First-principles data

Q: What does r2SCAN-L give for NpGa2 (space group P6/mmm)?
A: The net magnetization is 1.3 μ_B/atom.

Q: What does DFT-PBEsol give for Co2AgAl (space group P4/mmm)?
A: The net magnetization is 0.5 μ_B/atom.

Task: estimate the r2SCAN+SOC result for LaTiGe (space group P4/nmm) (remark: doubtful).
Answer: net magnetization 0.3 μ_B/atom

Q: What does MS-PBEl give for Fe4Ni2AlGa (space group P-4m2) (superlattice with a 1 + 1 repeat)?
A: The net magnetization is 1.2 μ_B/atom.

Task: estimate the PBEsol+SOC result for SmAgPb (space group P63mc).
Answer: net magnetization 1.9 μ_B/atom

Task: estimate the mBEEF result for ZrTiMn4 (space group F-43m) (remark: doubtful).
Answer: net magnetization 0.6 μ_B/atom

Q: What does BEEF-vdW give for CeSeBr (space group P4/nmm)?
A: The net magnetization is 0.3 μ_B/atom.

Task: estimate the DFT-HSE06 result for a sheet of NpO2F2 (two layers, parallel, O over F).
Answer: net magnetization 0.2 μ_B/atom

Q: What does DFT-r2SCAN give for MnOF2 (space group P4/mmm)?
A: The net magnetization is 0.8 μ_B/atom.

Q: What does DFT-r2SCAN give for TiCo (space group Pm-3m)?
A: The net magnetization is 0.4 μ_B/atom.

Task: estimate the optB88-vdW result for Zn2VSe2S2 (space group C2) (1 + 1 superlattice).
Answer: net magnetization 0.1 μ_B/atom

Q: What does N12 give for LuHfMnNi2 (space group Pmmn) (superlattice with a 2 + 2 repeat) (remark: doubtful: it relaxed to a cell whose proportions differ from the given one's by over 8%)?
A: The net magnetization is 0.5 μ_B/atom.

As measured, FeCo2Si (Fm-3m) has a saturation moment per atom of 1.49 μB.
Q: What does r2SCAN-L give for FeCo2Si (space group Fm-3m)?
A: The net magnetization is 1.4 μ_B/atom.

Task: estimate the DFT-PBEsol result for Ta2RhAuCo2Cd2 (space group P-4m2) (2 + 2 superlattice).
Answer: net magnetization 0.1 μ_B/atom

Task: estimate the WC result for Mn2Fe4SnSi (space group P4/mmm) (superlattice with a 1 + 1 repeat).
Answer: net magnetization 0.8 μ_B/atom

Task: estimate the optPBE-vdW result for WRh2Co (space group Ama2).
Answer: net magnetization 0.2 μ_B/atom